* MgCdZn2O4 (space group Pm): HSE06@PBE calculated band gap 2.25 eV
* LaYSc2O6 (space group R3): PW91 calculated band gap 4.16 eV
* ordered ZrS1.5Te0.5 (space group R-3m): r2SCANh calculated band gap 0.22 eV
* calcite-type NiCO3, +2% [11-20] uniaxial strain: DFT (PBEsol) calculated band gap 1.40 eV